When O on N's site next to Y on Al's site in wurtzite AlN (P63mc) (charge -1) is calculated with r2SCAN, the q_Bader(Al) averaged over 2 atoms 2.2 Å from the defect center is 2.39 e, the q_Bader(Al) for one atom 2.5 Å from the defect center is 1.33 e, the q_Bader(Al) for one atom 2.6 Å from the defect center is 2.43 e, the q_Bader(N) for one atom 2.6 Å from the defect center is -2.30 e, the q_Bader(N) averaged over 2 atoms 3.0 Å from the defect center is -2.28 e and the q_Bader(N) averaged over 2 atoms 3.1 Å from the defect center is -2.38 e.

When a surface Al atom (bonded to 8 Al, and to Ru of the adsorbate; 0.2 Å above the adsorbate-free surface's top heavy atom) beside the adsorbed product of the step RuCp2 → Ru(C5H5)* + C5H5* on bare Al(111) (coverage 0.91 per nm²) is calculated with r2SCAN on r2SCAN+rVV10 geometries (remark: the product may have lower forms), the ground-state Bader charge of Al is 0.69 e and the Bader charge on Al in the core-hole state, including the charge of the hole is -0.70 e.